PBEsol on HSE06 geometries run on AlN, nearest-neighbor B_Al–C_N pair, charge +2, spin 1/2, about Cs symmetry, nucleus: N with 4 Al at 1.86 to 1.93 Å, 3.32 Å from the atom with the most spin, mean of 2 alike finished: a_iso(¹⁴N) = 3.76 MHz, ¹⁴N anisotropic hyperfine constant b (A∥ = a + 2b) = 1.41 MHz, net unpaired spin inside the atomic Voronoi polyhedron = 0.026 electrons